Simulation summary

DFT (r2SCAN) run on beta-silicon carbide, Pt replacing Si, 1 in 16 finished: lattice constant a = 4.384 angstrom, average distance from the dopant site to its 4 nearest neighbors = 2.059 angstrom, ΔV/V (per-atom volumes) = 1.920 %
r2SCAN+rVV10 run on Sn2Sb2Se5 (P-3m1) finished: lattice constant a = 4.109 angstrom, c = 16.64 angstrom
DFT-PBEsol run on Ba2CuZnO4 (P4/mmm) finished: lattice constant a = 3.848 angstrom, c = 9.201 angstrom
DFT (r2SCAN) run on Y7TaIr6Au2 (I4mm), close pair finished: lattice constant a = 6.856 angstrom, c = 27.72 angstrom, d_min(Ta–Ta) = 3.266 angstrom
r2SCAN+D3(BJ) run on HfNbTe4 (P-3m1) finished: lattice constant a = 3.821 angstrom, c = 13.59 angstrom
DFT (r2SCAN) run on MgTa2Pd9 (P4/mmm), Sc replacing Ta, 1 in 8 finished: lattice constant a = 3.937 angstrom, c = 11.79 angstrom, average distance from the dopant site to its 12 nearest neighbors = 2.805 angstrom, ΔV/V (per-atom volumes) = 0.207 %
DFT (r2SCAN) run on Ru2B3 (P63/mmc), Na replacing Ru, 1 in 16 finished: lattice constant a = 2.910 angstrom, c = 12.89 angstrom, average distance from the dopant site to its 7 nearest neighbors = 2.319 angstrom, ΔV/V (per-atom volumes) = 1.034 %
DFT (r2SCAN) run on Pt2Pd (I4/mmm) finished: lattice constant a = 2.781 angstrom, c = 11.74 angstrom, ρ_calc = 18.16 g/cm3, average nearest-neighbor distance ⟨dNN⟩ = 2.769 angstrom, shortest interatomic distance = 2.769 angstrom
DFT (r2SCAN) run on RuRh2Al3 (P4/mmm) finished: lattice constant a = 2.980 angstrom, c = 8.920 angstrom
DFT (r2SCAN) run on theta-Al2Cu (I4/mcm), V substituting for Cu, 6.25% V finished: lattice constant a = 6.042 angstrom, c = 4.772 angstrom, average distance from the dopant site to its 10 nearest neighbors = 2.556 angstrom, ΔV/V (per-atom volumes) = 0.820 %
DFT (r2SCAN) run on TiIr2RhAl4 (R-3m), In replacing Al (8-fold site), 1 in 16 (remark: not the ground state) finished: lattice constant a = 4.296 angstrom, c = 21.24 angstrom, average distance from the dopant site to its 8 nearest neighbors = 2.694 angstrom, ΔV/V (per-atom volumes) = 1.632 %
DFT (r2SCAN) run on body-centered cubic vanadium, substitutional W impurity, 1 in 32 finished: lattice constant a = 2.992 angstrom, average distance from the dopant site to its 8 nearest neighbors = 2.613 angstrom, ΔV/V (per-atom volumes) = 0.597 %